DFT results

Task: estimate the PBEsol+D3 result for chalcopyrite zinc tin phosphide [I-42d] (+3% (110) biaxial strain).
Answer: theoretical VBM–CBM gap 0.50 eV
When unstrained ZnSnP2 (chalcopyrite, I-42d) is measured, the band gap is 1.66 eV (at Γ).

Task: estimate the DFT (r2SCAN) result for Rh₄NiAuZn₆ [I4/mmm].
Answer: theoretical VBM–CBM gap 0.00 eV

Q: What does r2SCAN+rVV10 give for Ti₄ZrS₁₀ [P-3m1] (using the Ti₄ZrSe₁₀ cell parameters)?
A: The theoretical VBM–CBM gap is 0.60 eV.

Task: estimate the DFT (r2SCAN) result for NaCuSe [Cmme] (-2% (001) biaxial strain) (remark: doubtful: it relaxed to a cell whose proportions differ from the given one's by over 8%).
Answer: theoretical VBM–CBM gap 2.07 eV